Calculations on the reaction Sn-O + NH3 → Sn-NH2 + H-O of one molecule with one Sn-O bond in amorphous-phase ZnSnO3 (product, representative 2.04 Å bond, attacked Sn with 6 O neighbours, leaving O with 2 Sn + 1 Zn neighbours at 127° and 128° to the bond) with r²SCAN+rVV10 (remark: a learned potential made the glass; other bonds change too) yield a Bader charge of the attacked Sn of 2.51 e, a Bader charge of the leaving O of -1.32 e, a Bader charge of the molecule's N of -1.38 e and a Bader charge of the transferred H of 0.66 e.